First-principles data

RbBr₂ in C2/m / r2SCAN+rVV10 / static ε_r 7.9
RbTiF₅ in P4/m / DFT-r2SCAN / static ε_r 9.7
delafossite LuAgO₂ / DFT-r2SCAN / static ε_r 10.3
AlAsO4 in P3121 / DFT-r2SCAN / static ε_r 4.9
RbPt2S3 in R-3m / DFT-r2SCAN / static ε_r 10.1
UTiV₂O₁₀ in C2/c / DFT-r2SCAN / static ε_r 46.4
Li₂HgSeI₂ in Cmc2₁ / r2SCAN+rVV10 / static ε_r 7.8
KNbB₂O₆ in Cc / r2SCAN+rVV10 / static ε_r 12.2